DFT results

Crystal	Symmetry	System	Theory	Remark	Result
ordered Sn1.5Si1.5Pb	P3m1, no. 156	-	PET-OMat-S (machine-learned potential)	without LO-TO splitting	highest optical phonon frequency at Γ 303 cm-1
Rb2ZrCl2Br4	C2/m, no. 12	+2% strain along the [010] axis, no transverse cell relaxation	GGA-PBEsol	-	strain energy 0.989 meV per atom; uniaxial stress (tension positive) 0.479 GPa
CaAlAs	I4/mmm, no. 139	-	GGA-PBEsol	-	lowest zone-center optical phonon frequency (negative if imaginary) 83.49 cm-1
Sn3Ge8Si	P3m1, no. 156	applied [11-20]–[0001] shear of +4.5%	GGA-PBEsol	-	lowest zone-center optical phonon frequency (negative if imaginary) 31.12 cm-1
FrCs3At4	Im-3m, no. 229	-	GGA-PBEsol	-	direction-averaged hole mass mh (harmonic mean) 0.731 m_e; shear modulus (VRH average) 7.20 GPa; polycrystalline Young's modulus (Hill) 17.97 GPa; highest Gamma-point phonon wavenumber of the calculated cell 56.33 cm-1; formation energy referenced to the Pm-3m phases of FrAt and CsAt 0.707 meV per atom; Poisson's ratio (Hill) 0.247
HfSnO4	Cmmm	at 9 GPa	TM	-	cell volume per atom 12 Å3/atom
Ga2AlB2N5	Cm, no. 8	-	MS-PBEl	-	calculated smallest direct gap 2.889 eV
ZnTlAlSe3Te	P1, no. 1	-	GGA-PBEsol	-	cell volume per atom 27 Å3/atom